Simulation summary

tetragonal TaZnAl2 (P4/mmm)
functional: r2SCAN+D3(BJ)-ATM
electronic density of states near the Fermi level (within about 0.4 eV): 0.372 states/eV per atom

Y5RuAg4, (101)-oriented slab, roughly 10 angstroms thick, using the ordered phase's crystallographic axes, outermost silver atoms replaced by zinc
functional: rev-vdW-DF2
electronic density of states near the Fermi level (within about 0.2 eV): 0.885 states/eV per atom

orthorhombic Ni4Al (Imma), (001)-oriented surface, thickness t = 5.9 Å
functional: MACE-MPA-0 (machine-learned potential)
surface energy: 2.45 J m-2

trigonal Co5Ag2Cu (P3m1), gold incorporated on the silver sublattice (next to 6 Ag and 6 Co), 25% Au-doped
functional: HSE06
electronic density of states near the Fermi level (within about 0.4 eV): 0.277 states/eV per atom
spin polarisation in the vicinity of the Fermi level: -22.30 %
M_tot per cell: 20.18 Bohr magnetons
maximum spin magnetic moment on a single atom: 2.217 Bohr magnetons

tetragonal SrLaRh2N2 (P-4m2), neutral missing nitrogen atom, 24 atoms per supercell
functional: PBEsol
electronic density of states near the Fermi level (within about 0.4 eV): 0.616 states/eV per atom

tetragonal YMn2B2 (I4/mmm)
functional: HSE06
electronic density of states near the Fermi level (within about 0.4 eV): 0.303 states/eV per atom
spin polarisation in the vicinity of the Fermi level: -12.69 %
maximum spin magnetic moment on a single atom: 2.696 Bohr magnetons

cubic NbV4In (F-43m)
functional: r2SCAN+rVV10
electronic density of states near the Fermi level (within about 0.4 eV): 1.148 states/eV per atom

monoclinic rubidium hyperoxide (RbO2) (C2/c), (010)-oriented surface, thickness t = 4.5 Å
functional: PET-OMAD-S (machine-learned potential)
surface energy: 0.23 J m-2

Ni3Fe (P4/nmm), (100) surface, 3.7 Å film
functional: r²SCAN
magnetic moment: 1.38 Bohr magnetons per atom

orthorhombic V3Rh5 (Amm2), neutral missing vanadium atom (site 1 of 3), 32-atom supercell, Rh-rich conditions
functional: MACE-MPA-0 (machine-learned potential)
energy of formation: 1.49 eV

rhombohedral strontium hexafluorogermanate (SrGeF6) (R-3m), (11-20)-oriented surface, thickness t = 3.6 Å
functional: LDA
electron affinity: 3.30 eV

tetragonal BaAg2Ge2 (I4/mmm), (100)-oriented surface, thickness t = 6.8 Å
functional: PBEsol+D3(BJ)
work function Φ: 3.74 eV

tetragonal ordered CuIn0.5Al0.5Se2 (I-42m), (100)-oriented surface, thickness t = 5.7 Å
functional: vdW-DF2
electron affinity: 4.30 eV

SrBiAsO5 (P-1), neutral As vacancy, 32-atom cell, from the pure elements
functional: r²SCAN
energy of formation: 8.20 eV

monoclinic Fe5Si (P2/m)
functional: LDA
magnetic moment: 1.31 Bohr magnetons per atom

trigonal ordered Cs0.5K0.5S0.5Se0.5 (P3m1)
functional: r²SCAN
K0: 16 GPa